Calculations on antipolar orthorhombic (Pbca) HfO2 with Al on 6.25% of the cation sites and compensating vacancies on 1.56% of the O sites (clamped to the polar phase's (001) plane at +2% biaxial strain, in its own lowest orientation, one quasi-random Hf30Al2O63 cell) with r2SCAN+rVV10 yield a Q$_{Bader}$(Al), mean of 2.59 e, a Q$_{Bader}$(Hf), mean of 2.73 e and a Q$_{Bader}$(O), mean of -1.38 e.